First-principles data

Q: What does DD-PBE0 on HSE06 geometries give for tungsten on the hafnium site next to lanthanum on the zirconium site in HfZrO$_{4}$ (Pc) (polar orthorhombic phase, Hf and Zr in alternate (001) planes, charge -1, spin 1, about C1 symmetry, nucleus: W with 7 O at 1.93 to 2.26 Å, part of the defect and with the most spin) (remark: transition-metal guests' couplings missed their lab check; the orbital term is left out, and may be large; the isotropic part lacks core polarization)?
A: The axial hyperfine parameter b for ¹⁸³W (with A∥ = a + 2b) is 9.43 MHz.

Q: What does r2SCAN on HSE06 geometries give for tungsten on the titanium site in rutile TiO$_{2}$ (P4$_{2}$/mnm) (charge 0, spin 1, about Cs symmetry, nucleus: W with 6 O at 1.87 to 1.99 Å, part of the defect, 3.61 Å from the atom with the most spin) (remark: transition-metal guests' couplings missed their lab check; the orbital term is left out, and may be large; the isotropic part lacks core polarization; in a test radical the isotropic part was over 25% off the all-electron value)?
A: The axial hyperfine parameter b for ¹⁸³W (with A∥ = a + 2b) is -10.5 MHz.

Task: estimate the HSE result for tungsten on the hafnium site next to tin on the hafnium site in monoclinic HfO$_{2}$ (P2$_{1}$/c) (charge +1, spin 1/2, about C1 symmetry, nucleus: W with 7 O at 1.93 to 2.21 Å, part of the defect and with the most spin) (remark: transition-metal guests' couplings missed their lab check; the orbital term is left out, and may be large; the isotropic part lacks core polarization; in a test radical the isotropic part was over 25% off the all-electron value).
Answer: axial hyperfine parameter b for ¹⁸³W (with A∥ = a + 2b) 37.6 MHz

Task: estimate the PBEsol on HSE06 geometries result for interstitial W in zinc-blende GaAs (F-43m) (charge +3, spin 3/2, about Td symmetry, nucleus: W with 4 Ga at 2.69 to 2.70 Å and 6 As at 2.80 to 2.81 Å, part of the defect and with the most spin) (remark: transition-metal guests' couplings missed their lab check; the orbital term is left out, and may be large; the isotropic part lacks core polarization).
Answer: axial hyperfine parameter b for ¹⁸³W (with A∥ = a + 2b) 0.00 MHz